IrCo2NiGa4 (#166) by PET-OMat-S (machine-learned potential) → energy of formation -0.30 eV per atom
Be2Ge2PAs3 (#5) by r²SCAN → energy of formation -0.27 eV per atom
YRh4Ge2 (P42/mnm) by r²SCAN → energy of formation -0.75 eV per atom
MgCd4Zn3S8 (#8) by HSE06 → energy of formation -0.94 eV per atom
Rb2Li4Ac2Bi3Sb (#8) by GGA-PBEsol → energy of formation -0.72 eV per atom
ScNi2Al2 (P4/nmm) by r2SCAN-L (remark: doubtful: it includes the strain energy of another functional's geometry) → energy of formation -0.54 eV per atom
LaAlGe2 (#63) by HSE06 (remark: doubtful: it includes the strain energy of another functional's geometry) → energy of formation -0.55 eV per atom
Ta2Fe3Ga (P63/mmc) by HSE06 (remark: doubtful: it includes the strain energy of another functional's geometry) → energy of formation -0.05 eV per atom
Ti5Ir6Zn (Immm) by r2SCAN+D3(BJ)-ATM → energy of formation -0.89 eV per atom
Sr3In4Ga2 (#12) by GGA-PBEsol → energy of formation -0.46 eV per atom
Ti9Zn3C2N (#164) by HSE06 (remark: doubtful: it includes the strain energy of another functional's geometry) → energy of formation -0.70 eV per atom
SrCaYAgSe4 (#10) by SCAN → energy of formation -1.81 eV per atom
Ta2Ti2Mo5 (#42) by PET-OMat-S (machine-learned potential) → energy of formation -0.11 eV per atom
BaPbCr2O8 (#82) by WC (remark: doubtful: it includes the strain energy of another functional's geometry) → energy of formation -2.11 eV per atom
HfTaGe (#62) by BEEF-vdW → energy of formation -0.54 eV per atom
Hg4S2SeTe (#38) by r²SCAN → energy of formation -0.18 eV per atom